1. clean (110) surface of tungsten, reaction Al(iBu)3 → C12H26Al* + H* (by C-H scission; Al(iBu)3 = triisobutylaluminium) at a full inhibitor layer of aniline (bound by aniline → C6H6N* + ½ H2; 2.7 per nm²), surface cell area 1.48 nm², p = 10 Pa: transition-state theory on optB88-vdW//r²SCAN+rVV10 (remark: not checked against measurements; assumes that the H is carried off; with estimated vibrations) log10 of the net rate per site in s⁻¹ at 150 °C, ignoring competing reactions -8.9, log10 of the net rate per site in s⁻¹ at 250 °C, ignoring competing reactions -5.5, log10 of the net rate per site in s⁻¹ at 350 °C, ignoring competing reactions -5.2
2. amorphous HfO2 film surface with an areal OH density of 6.7/nm², reaction [C7H7N]H* + Hf(NMe2)4 → [C7H7N]Hf(NMe2)3* + HNMe2 (Hf(NMe2)4 = tetrakis(dimethylamido)hafnium) at a full inhibitor layer of p-toluidine (bound by toluidine + OH* → C7H8N* + H2O; 4.2 per nm²), surface cell area 1.19 nm², p = 10 Pa: transition-state theory on rev-vdW-DF2//r²SCAN+rVV10 (remark: not checked against measurements; from a constrained structure, not a true saddle; one patch of a glass that a learned potential made; with estimated vibrations) log10 of the forward rate constant from the adsorbed state (s⁻¹) at 250 °C -38.8
3. bare TiN(100), reaction [C6H5N]H* + MoO2(acac)2 → [C6H5N]MoO2(acac)* + Hacac (MoO2(acac)2 = bis(acetylacetonato)dioxomolybdenum) at a full inhibitor layer of aniline (bound by aniline → C6H6N* + ½ H2; 4.5 per nm²), less one molecule per cell,, 1.78 nm² cell: optB88-vdW//r²SCAN+rVV10 (remark: not checked against measurements; its electronic state is in doubt; the top may be a constrained point on the way into the layer) transition-state level, with the zero of energy at the separated reactants -0.56 eV
4. methylated amorphous SiO2 with 2.8 Si-CH3/nm² and 1.4 OH/nm² (model of SiOCH), reaction Mo(PhEt)2 → Mo(PhEt)* + PhEt (Mo(PhEt)2 = bis(ethylbenzene)molybdenum), surface cell area 1.45 nm², p = 10 Pa: transition-state theory on ωB97M-V//r²SCAN+rVV10 (remark: r2SCAN+rVV10 missed its lab check on sticking probabilities; a higher saddle may lie on the way; a lower path may exist; an approximate top, which may be no true saddle; one patch of a glass that a learned potential made; the saddle covers only part of the step; the saddle may be that of another motion; the slab may have a lower form) Arrhenius activation energy of the surface reaction starting from the adsorbed state at 250 °C 2.34 eV, log10 of the back-reaction rate constant in s⁻¹ at 250 °C 12.3, log10 γ (γ = reaction probability per collision) at 250 °C -20.5